| Compound | Symmetry | Theory | Remark | Formation energy [eV per atom] | experiment |
|---|---|---|---|---|---|
| zinc-blende Sn0.5Ge0.5 | - | DFT (r2SCAN) | doubtful: it includes the strain energy of another functional's geometry | 0.03 | - |
| Hf4NbC3N2 | Imm2 | PET-OMAD-S (machine-learned potential) | - | -1.36 | - |
| TiSi | Cmmm | DFT (PBE) | doubtful: it includes the strain energy of another functional's geometry | -0.52 | TiSi (orthorhombic, Pnma): formation enthalpy -0.85 eV/atom |
| orthorhombic perovskite SrZrO3 | Pnma | RPBE | doubtful: it includes the strain energy of another functional's geometry | -3.23 | formation enthalpy -1767.3 kJ/mol, or -3.6634 eV/atom (298 K) |
| YRe2GeC | Cmcm | MACE-MPA-0 (machine-learned potential) | - | -0.34 | - |
| SnSi2CGe2 | P3m1 | DFT (PBE) | - | 0.43 | - |
| ordered PdGe0.5Si0.5 | P2_1/m | MACE-MPA-0 (machine-learned potential) | - | -0.50 | - |
| WMoIn2As2 | C2/m | DFT (PBEsol) | - | 0.20 | - |